DFT results

K3NaZn2Sn2 intermetallic (Pm), Zn_Na⁰, relative to the pure elements, supercell of 32 atoms / HSE06 (remark: doubtful) / defect formation energy 1.27 eV
MgAlInSnO6 (R3) / MACE-MPA-0 (machine-learned potential) / modulus of rigidity (Hill average) 81.35 GPa / Young's modulus E in the Hill approximation 210.2 GPa / C11 309.3 GPa / C12 132.3 GPa / C13 96.88 GPa / C33 259.0 GPa